[r2SCAN] LaScRh2Ga2 (P-3m1): mean Bader charge (La) = 1.51 e, mean Bader charge (Sc) = 1.55 e, mean Bader charge (Rh) = -1.26 e, mean Bader charge (Ga) = -0.27 e
[r2SCAN] Sc5Ga (Cm): mean Bader charge (Sc) = 0.42 e, mean Bader charge (Ga) = -2.09 e
[r2SCAN] Sr2AuGe2Si (Fmmm): mean Bader charge (Sr) = 1.41 e, mean Bader charge (Au) = -1.16 e, mean Bader charge (Ge) = -0.69 e, mean Bader charge (Si) = -0.28 e
[r2SCAN] Sc2ZnS (Cmcm): mean Bader charge (Sc) = 1.54 e, mean Bader charge (Zn) = -1.47 e, mean Bader charge (S) = -1.62 e
[r²SCAN+rVV10] PdPS4 (P-1): mean Bader charge (Pd) = 0.47 e, mean Bader charge (P) = 1.67 e, mean Bader charge (S) = -0.53 e
[r2SCAN] Zr3Ni6As5 (Pmmn): mean Bader charge (Zr) = 1.67 e, mean Bader charge (Ni) = -0.18 e, mean Bader charge (As) = -0.78 e
[r²SCAN+rVV10] GaTeS3 (P21/c): mean Bader charge (Ga) = 1.30 e, mean Bader charge (Te) = 0.96 e, mean Bader charge (S) = -0.75 e
[r²SCAN+rVV10] Bi2Ge3Te6 (R-3m): mean Bader charge (Bi) = 0.74 e, mean Bader charge (Ge) = 0.45 e, mean Bader charge (Te) = -0.47 e